At the DFT-r2SCAN level, the (001) surface plane of Cu₂NiSr₃ (No. 63) (spin polarisation off) shows a surface formation energy of 0.30 J m-2.
At the r2SCAN+rVV10 level, the (112) surface plane of Na₂S·5H₂O (No. 63) shows a surface formation energy of 0.39 J m-2.
At the DFT-r2SCAN level, the (112̄4) surface plane of AgF₂K (No. 194) shows a surface formation energy of 0.34 J m-2.
According to DFT-r2SCAN, the (111) surface of Sr2InTaO6 (P21/c) (remark: perhaps lowered by a distortion) has a surface formation energy of 1.34 J m-2.
At the DFT (LDA) level, the (10-14) surface of Ca2Pd6Si (R-3m) shows a surface formation energy of 1.73 J m-2.
At the DFT-r2SCAN level, the (111) surface plane of B₆BrCs₂KO₁₀ (No. 8) (remark: may be polar) shows a surface formation energy of 0.70 J m-2.
At the DFT-r2SCAN level, the (0001) surface of W2Ir2C (P63/mmc) shows a surface formation energy of 1.83 J m-2.
At the r2SCAN+rVV10 level, the (110) surface plane of AlIn₂Sb₃ (No. 119) shows a surface formation energy of 0.75 J m-2.
According to DFT-r2SCAN, the (110) surface plane of KNbO₆Te (No. 76) has a surface formation energy of 1.20 J m-2.
At the DFT-PBEsol level, the (02-21) surface of Ti7C6 (R-3) shows a surface formation energy of 2.65 J m-2.
At the DFT-PBEsol level, the (0001) surface of TmV17B36 (P6/mmm) shows a surface formation energy of 2.91 J m-2.
At the DFT-r2SCAN level, the (011) surface plane of Cs₆Cu₃MnS₈Se₄Ta₂ (No. 70) shows a surface formation energy of 0.16 J m-2.
At the r2SCAN+U level, the (112̄3) surface plane of Ba₈Ni₃O₂₄Ta₄ (No. 166) (spin polarisation off) (remark: perhaps lowered by a distortion) shows a surface formation energy of 0.92 J m-2.
According to r2SCAN+rVV10, the (101̄8) surface plane of Ga₂GeTe₂ (No. 164) has a surface formation energy of 0.66 J m-2.
At the DFT-r2SCAN level, the (001) surface plane of B₄C₂LaTh (No. 55) shows a surface formation energy of 1.57 J m-2.
At the DFT-r2SCAN level, the (110) surface of Zn7Sn(SH)8Cl8 (P1) shows a surface formation energy of 0.19 J m-2.
At the r2SCAN+rVV10 level, the (101̄4) surface plane of As₇Hg₇MoP₆ (No. 146) (remark: perhaps lowered by a distortion) shows a surface formation energy of 0.38 J m-2.
At the DFT-r2SCAN level, the (010) surface plane of BBe₄Cl₃F₈ (No. 38) shows a surface formation energy of 0.52 J m-2.
According to DFT-r2SCAN, the (202̄1) surface plane of MgO₃Zn₂ (No. 169) (remark: may be polar) has a surface formation energy of 1.56 J m-2.
At the DFT-PBEsol level, the (0001) surface plane of Al₃Pd (No. 194) shows a surface formation energy of 0.62 J m-2.
According to DFT-r2SCAN, the (103) surface plane of AlBCuN₄P (No. 82) (remark: may be polar) has a surface formation energy of 2.03 J m-2.
At the DFT-r2SCAN level, the (131) surface plane of B₂Ni₇Sc₃ (No. 65) (spin polarisation off) shows a surface formation energy of 2.03 J m-2.
According to r2SCAN+rVV10, the (110) surface of CuInTeS (Cc) has a surface formation energy of 0.54 J m-2.
According to DFT-r2SCAN, the (303̄2) surface plane of CaGa₆La₂ (No. 191) has a surface formation energy of 1.10 J m-2.